First-principles data

formula & symmetry & method & result \\
\hline
BaZn$_{2}$AlSn & Fmm2 & GAM & volume 24.8 Å3/atom \\
Mg$_{3}$Cd$_{2}$ZnS$_{6}$ & P$\bar{4}$m2 & DFT (r2SCAN) & ΔH$_{f}$ -1.26 eV atom⁻¹ \\